At the PET-OMAD-S (machine-learned potential) level, Hf2TaNb3W2Si4 in Pm shows a bulk modulus of 176 GPa.
According to LDA, Sr2IrAuIn4 in Amm2 has a density of states within about 0.2 eV of the Fermi level of 0.508 states/eV per atom.
At the HSE12s level, a (110) film of V2Mo (about 11 Å thick, with Si for the outermost V) shows a calculated band gap of 0.00 eV.
According to PBEsol+DMFT, a (110)-oriented surface of Y₃Co₂Ni in P4/mmm (thickness t = 4.7 Å) has a largest lasting moment of a d shell in the paramagnet of 0.450 μB, a largest instantaneous moment of a d shell of 1.477 μB and a mass enhancement of the quasiparticles of 1.553.
At the SOGGA level, TaPtSi in P21/m shows a volume of 15.0 Å³/atom.
At the LDA level, Na substituting for Si in alpha-quartz SiO2 in P3221 (1 in 9) shows a net spin moment of the cell of 1 μB and a largest spin moment on one atom of 0.279 μB.
According to HSE06, a neutral Ti vacancy defect (site 1 of 2) in Ti₆VMoC₄ in R3m (relative to the pure elements, supercell of 24 atoms) (remark: doubtful: it includes the strain energy of another functional's geometry) has a defect formation energy of 4.26 eV.
At the r2SCAN level, a (001)-oriented surface of VPd₂NiGe₂ in P2₁/m (thickness t = 7.2 Å) shows a density of states within about 0.2 eV of the Fermi level of 0.410 states/eV per atom, a spin polarisation near the Fermi level of 7.19 % and a largest spin moment on one atom of 2.299 μB.
According to LDA, Ta₃Mo₅ in R3m has a density of states within about 0.4 eV of the Fermi level of 0.581 states/eV per atom.
At the rVV10 level, a Cl substitutional on Se (site 1 of 3) in ordered GaSe₀.₃₇₅S₀.₆₂₅ in P1 (1 out of 6) (remark: doubtful: this method may have relaxed the cell to another structure than the given one) shows a net spin moment of the cell of 0.333 μB and a largest spin moment on one atom of 0.030 μB.
According to PBEsol, the (110) surface of ZnAl in P4/mmm (9.9 Å film) has a surface energy of 1.07 J/m2.
According to PBEsol, Bi₅Se₈ in F4̄3m has a Poisson's ratio (Hill average) of 0.427, a longitudinal speed of sound in a polycrystal of 2.317 km/s, a transverse speed of sound in a polycrystal of 0.826 km/s and an elastic Debye temperature of 87.29 K.
At the PBEsol level, a neutral Ca vacancy defect (5-fold site) in Ca₅Ge₃ in I4/mcm (supercell of 32 atoms, under germanium-rich conditions) shows a defect formation energy of 1.53 eV.
According to rMS-RPBEl, the (110) surface of VCr2Mn in F-43m (4.0 Å film) (remark: doubtful) has a net moment of 0.11 μB/atom.
According to r2SCAN, ordered Mg₀.₇₅Hg₀.₂₅Te₀.₅Se₀.₅ in Cmm2 has a calculated band gap of 1.45 eV.
At the mBEEF level, ZrTi2VN4 in F222 shows a density of states within about 0.4 eV of the Fermi level of 0.370 states/eV per atom and a largest spin moment on one atom of 2.075 μB.
According to HSE06, a Rh substitutional on Ni in Hf₂ZrNi₄Sb₄ in I4̄2m (1 out of 16) has a calculated widest gap near the Fermi level of 0.722 eV and a calculated gap between filled and empty levels of 0.000 eV.
At the r2SCAN level, a (100)-oriented surface of Fe₂NiGa in I4/mmm (thickness t = 3.5 Å) shows a work function of 4.36 eV.
At the r2SCAN level, a (101̄0)-oriented surface of ZrTaAlC in P6₃mc (thickness t = 13.7 Å) shows a mean distance to the nearest neighbour of 2.345 Å, a distance between the film's outermost nuclei of 12.49 Å and a shortest distance between two atoms of 2.105 Å.
At the HSE06 level, a Ta substitutional on Mo in HfMoSi in P31m (1 out of 9) shows a substitution energy of -0.06 eV.
According to rev-vdW-DF2, a Zr substitutional on Sb (6-fold site) in Sb₄Te₃ in R3̄m (1 out of 16) (remark: doubtful: it includes the strain energy of another functional's geometry) has a substitution energy of -1.27 eV.
According to r2SCAN, MgIr2Sn2 in P2/c has a density of states within about 0.4 eV of the Fermi level of 0.377 states/eV per atom.
According to r2SCAN+rVV10, a neutral native Sr interstitial in SrMnTeO₆ in P312 (relative to the pure elements, supercell of 27 atoms) has a defect formation energy of -2.44 eV.
At the PBEsol level, a neutral Al-on-Ni antisite (13-fold site) in RuPtNi2Al2 in P4mm (24-atom cell) shows a density of states within about 0.4 eV of the Fermi level of 0.762 states/eV per atom.